According to PBE, a neutral B vacancy defect in BN3Zn3 (No. 123) (28-atom cell) has a mean outward relaxation of the nearest neighbours around the defect of 0.360 Å and a maximum host-atom displacement Δr_max of 0.360 Å.